Q: What does r2SCAN+SOC give for a neutral Te-on-As antisite (site 1 of 2) in Y6As3TeS2 [C2/m] (36-atom cell)?
A: The density of states within about 0.4 eV of the Fermi level is 0.340 states/eV per atom.

Task: estimate the vdW-DF2 result for a germanium-on-indium substitution (site 1 of 3) in indium sulfide In2S3 [I41/amd, no. 141] (on 1 of 16 sublattice sites) (remark: doubtful: it includes the strain energy of another functional's geometry).
Answer: substitution energy 1.30 eV

Task: estimate the r²SCAN result for the (110) facet of ordered Rb0.5K0.5Cl [Fm-3m, no. 225] (d_slab = 8.1 Å).
Answer: surface energy 0.22 J/m2

Task: estimate the HSE result for the Ag-Au-Cu compound Ag3Au3Cu [Imm2, no. 44].
Answer: energy of formation -0.03 eV/atom

Task: estimate the vdW-DF3-opt1 result for Hf2Rh6C [Fm-3m] (remark: doubtful: it includes the strain energy of another functional's geometry).
Answer: energy of formation -0.76 eV/atom

Q: What does mBEEF give for a two-dimensional structure of Ti2Hf3S4Se6 [Cm, no. 8] (layer count 2)?
A: The electron affinity is 5.62 eV.

Task: estimate the HSE result for the (001) facet of titanium vanadium silicide Ti2VSi6 [C222, no. 21] (d_slab = 12.9 Å).
Answer: work function 3.60 eV

Task: estimate the r²SCAN result for Au substituting for W in WP2 [Cmc21] (8.33% Au).
Answer: lattice constant a 3.185 Å, lattice constant b 11.28 Å, lattice constant c 5.022 Å, mean distance from the doped site to its 7 nearest neighbours 2.614 Å and change in volume per atom 1.626 %

Q: What does N12 give for Ni5Cu2Ga [I4/mmm]?
A: The density of states within about 0.4 eV of the Fermi level is 1.014 states/eV per atom, the spin polarisation near the Fermi level is -16.94 % and the largest spin moment on one atom is 0.232 μB.

Task: estimate the WC result for the (110) facet of Ti-V-Zn compound TiVZn4 [P4/mmm, no. 123] (d_slab = 9.6 Å) (remark: doubtful: it includes the strain energy of another functional's geometry).
Answer: surface energy 2.09 J/m2

Q: What does HSE give for the (010) facet of Mg-Au-Zn compound MgAu3Zn4 [C2/m, no. 12] (d_slab = 9.1 Å)?
A: The work function is 4.11 eV.

Task: estimate the r²SCAN result for Zn4CdS4Se [I-4m2, no. 119].
Answer: mean electron mass 0.17 m_e

Task: estimate the HSE result for a sheet of Mo2SSe2Te (remark: doubtful).
Answer: electron affinity 3.90 eV

Task: estimate the GGA-PBEsol result for the (110) surface of Pt2Au [I4/mmm] (4.0 Å film).
Answer: surface energy 1.95 J/m2

Q: What does GGA-PBEsol give for the (010) facet of Sc4CN [C2/m, no. 12] (d_slab = 4.9 Å)?
A: The density of states within about 0.2 eV of the Fermi level is 1.346 states/eV per atom.

Task: estimate the vdW-DF3-opt2 result for the (100) facet of Zn-In compound Zn2In3 [P4/mbm, no. 127] (d_slab = 3.6 Å) (remark: doubtful).
Answer: density of states within about 0.2 eV of the Fermi level 0.687 states/eV per atom